Eu₂OI₂ (No. 72), point defect F_O, 1/6 substitution by DFT (PBEsol) (remark: doubtful) -> total magnetic moment per cell 84.7 Bohr magnetons, maximum spin magnetic moment on a single atom 6.715 Bohr magnetons
MgHgZnS3 (P3m1), Ag substituting for Hg (site 2 of 2), 1 in 6 by r²SCAN0 (remark: doubtful) -> total magnetic moment per cell 0.000 Bohr magnetons, maximum spin magnetic moment on a single atom 0.000 Bohr magnetons
Yb₂MnS₄ thiospinel, point defect V_Yb⁰, simulation box of 28 atoms by HSE06 hybrid DFT (remark: 4f moments left out) -> total magnetic moment per cell 17 Bohr magnetons, maximum spin magnetic moment on a single atom 4.333 Bohr magnetons
Hf₃Zr₂S₉Se (No. 156), point defect V_S⁰ (site 2 of 9), simulation box of 45 atoms by rVV10 (remark: doubtful: the moment doesn't fit the electron count, so bands are partly filled on this k-mesh) -> total magnetic moment per cell 1.558 Bohr magnetons, maximum spin magnetic moment on a single atom 0.236 Bohr magnetons
α-NiMoO4 (C2/m), Ta substituting for Ni (site 1 of 2), 1 in 4 by r²SCAN+rVV10 -> total magnetic moment per cell 7 Bohr magnetons, maximum spin magnetic moment on a single atom 1.647 Bohr magnetons
FeSi-type RuGe, point defect Zr_Ru, 1/16 substitution by HSE03 (remark: doubtful) -> total magnetic moment per cell 2 Bohr magnetons, maximum spin magnetic moment on a single atom 0.421 Bohr magnetons
tetragonal WO3 (P4/ncc), Co substituting for W, 1 in 8 by r²SCAN+rVV10 -> total magnetic moment per cell 3 Bohr magnetons, maximum spin magnetic moment on a single atom 0.970 Bohr magnetons
Al₂SnWO₈ (No. 8), point defect V_Al⁰ (site 2 of 2), simulation box of 36 atoms by DFT (PBEsol) (remark: doubtful) -> total magnetic moment per cell 3 Bohr magnetons
scheelite LuVO₄, point defect La_V, La doping level: 25% by r²SCAN+D3(BJ)-ATM -> total magnetic moment per cell 2 Bohr magnetons, maximum spin magnetic moment on a single atom 0.673 Bohr magnetons
ZnSiO₃ (No. 72), point defect Be_Si, 1/8 substitution by r²SCAN+D3(BJ)-ATM -> total magnetic moment per cell 2 Bohr magnetons, maximum spin magnetic moment on a single atom 0.447 Bohr magnetons
Zr6CoCl15 (Im-3m), neutral Cu interstitial, 44-atom cell by DD-RSH-CAM -> total magnetic moment per cell 1 Bohr magnetons
chalcopyrite CuAlSe2 (I-42d), Ni substituting for Cu, 10% Ni by r2SCAN meta-GGA -> total magnetic moment per cell 1 Bohr magnetons, maximum spin magnetic moment on a single atom 0.874 Bohr magnetons
Cs₂IrFCl₅ (No. 107), point defect V_Cl⁰ (site 2 of 2), simulation box of 36 atoms by HISS -> total magnetic moment per cell 3 Bohr magnetons, maximum spin magnetic moment on a single atom 0.636 Bohr magnetons
Ca2MnI6, Br substituting for I in a sheet, 1 in 24 by r²SCAN+rVV10 -> total magnetic moment per cell 20 Bohr magnetons, maximum spin magnetic moment on a single atom 4.665 Bohr magnetons
Sn₂GeSi₃N₈ (No. 160), point defect In_Sn (6-fold site), 1/4 substitution by r2SCAN meta-GGA -> total magnetic moment per cell 1 Bohr magnetons, maximum spin magnetic moment on a single atom 0.136 Bohr magnetons
YSc₂Ga₃N₆ (No. 12), point defect V_Ga⁰ (site 1 of 2), simulation box of 36 atoms by r²SCAN+D3(BJ) (remark: doubtful: the moment doesn't fit the electron count, so bands are partly filled on this k-mesh) -> total magnetic moment per cell 2.744 Bohr magnetons, maximum spin magnetic moment on a single atom 0.368 Bohr magnetons